[SevenNet-l3i5 (machine-learned potential)] Au2Ag3 in I4/mmm: formation energy from the elements = 0.0 eV/atom
[DFT-HSE06] Fe2Pt5Zn in I4/mmm, tetragonal, opposite spins on successive (110) layers: calculated E_gap = 0.0 eV
[SevenNet-0 (machine-learned potential)] CaLi in Pm-3m: polycrystalline P-wave velocity = 4.318 km s⁻¹, shear sound speed (polycrystalline) = 2.420 km s⁻¹, Debye characteristic temperature from elastic data = 254.4 K
[rVV10] MnSe4Ti in C2/m, monoclinic (remark: without LO-TO splitting): highest optical phonon frequency at Γ = 273 cm^-1
[DFT-r2SCAN] CoFePt6 in I4/mmm, tetragonal: near-Fermi-level density of states (DOS, window half-width ≈ 0.2 eV) = 0.708 states/eV per atom, spin polarisation near the Fermi level = -12.21 %, highest spin magnetic moment among all atomic sites = 3.393 μB
[DFT-r2SCAN] BeCu2PbSe4 in Ama2: mean atomic volume = 23 Å³/atom
[r2SCAN+rVV10] orthorhombic perovskite PZO in Pbam, orthorhombic: calculated E_gap = 3.3 eV
[DFT-HSE06] SmPt2Zn2 in P4/mmm: net magnetic moment μ = 1.1 μB per atom